Simulation summary

1. Si3Ge (P-4m2) with Sb on 1.56% of the Ge sites (1.9×10²⁰ cm⁻³), ordered alloy, periodic array of neutral dopants, at the undoped r2SCAN lattice, no spin-orbit coupling: TASK on r²SCAN geometries (remark: not checked against measurements; the sampled k-points may miss some valleys) Fermi level relative to the conduction band minimum of the undoped host at the same electron concentration with a jellium background 0.269 eV
2. a shorted capacitor of polar (Pca21) Hf0.5Zr0.5O2 (001) between W(110) electrodes, 8 cation planes thick, ordered alloy, bcc W strained to fit the film, single domain, polarization counted from cubic fluorite, with Si in place of all the outermost cations at its top interface: TASK on r²SCAN+rVV10 geometries (remark: not checked against measurements; an interface reacted) ΔΦBn (mean of top and bottom interfaces, up minus down polarization) -0.60 eV
3. alpha-quartz germanium oxide, sulfur on the oxygen site (SO), total magnetization (μB): 0 for q = +2, 1 for q = +1, metastable minimum for q = +1: DD-r²SCAN (remark: it has rearranged away from the named sites; the same atoms are lower as another defect; such values missed their lab check) FWHM at 0 K of the luminescence from electron capture by a centre of charge +2 0.47 eV, emission linewidth at 0 K for hole capture by the +1 charge state 0.47 eV
4. interstitial N at the coincidence interface of tetragonal MoSi2(110) with O-terminated α-quartz SiO2(0001), 1.59 nm² of interface per solute atom, surface cell ratio 9:7, relative rotation 19°, residual SiO₂ strain 4.4% / 4%: RPBE (remark: not checked against measurements; an idealized interface, with no sites tried inside the SiO2; the partner has distorted) ground-state-site segregation energy from an interstitial site in bulk MoSi₂ (negative if energetically favourable) -3.66 eV